{"compound": "bulk cubic P-43m ZrO2", "method": "LDA on r²SCAN+rVV10 geometries", "remark": "not checked against measurements", "E − E(bulk monoclinic P21/c) [meV per cation]": 65.1}
{"compound": "bulk polar orthorhombic (Pmn21) HfO2", "method": "LDA on r²SCAN+rVV10 geometries", "remark": "not checked against measurements", "E − E(bulk monoclinic P21/c) [meV per cation]": 101.0}
{"compound": "bulk non-polar orthorhombic (Pbcn) Hf0.5Zr0.5O2", "method": "r²SCAN on r²SCAN+rVV10 geometries", "remark": "not checked against measurements", "E − E(bulk monoclinic P21/c) [meV per cation]": 107.5}